First-principles data

Within DFT (PBEsol), Ca2 Cd1 O3 (space group C2/c) is found to have a formation enthalpy of -2.41 eV/atom.
Within DFT (PBEsol), Ir2 P2 Sr1 (space group I4/mmm) (uniaxially strained by -3% along [110]) is found to have a V/N of 17.9 Å³/atom.
Within DFT (PBEsol), Cs2 F6 Na1 Zn1 (space group Fm-3m) (biaxially strained by -1% in the (111) plane) is found to have a ΔE vs. the undeformed cell of 0.760 meV/atom and an average in-plane stress (tensile positive) of -0.775 GPa.
Within hybrid DFT (HSE06), Cd1 Cu2 Si1 Te4 (space group Ama2) is found to have a calculated band gap of 1.24 eV.
Within DFT (r2SCAN), Al3 Ga3 N2 P4 (space group P3m1) is found to have a speed of sound (shear waves, polycrystal) of 4.080 km/s and a Debye temperature derived from elastic moduli of 526.4 K.
Al4 As2 Bi1 (space group P1) was studied in DFT (r2SCAN), where its calculated band gap equals 0.00 eV.
Within hybrid DFT (HSE06), Al4 Co1 Ta2 (space group Cm) is found to have a formation enthalpy of -0.28 eV/atom.
Within DFT (PBEsol), Al1 O6 Pb2 Ta1 (space group Fm-3m) is found to have a m$_{h}$* (harmonic average over directions) of 0.429 m₀, a G$_{H}$ of 97.32 GPa, an aggregate Young's modulus Y (VRH) of 248.9 GPa, a Poisson's ratio (Hill) of 0.279 and an aggregate compressional wave velocity V$_{P}$ of 5.648 km/s.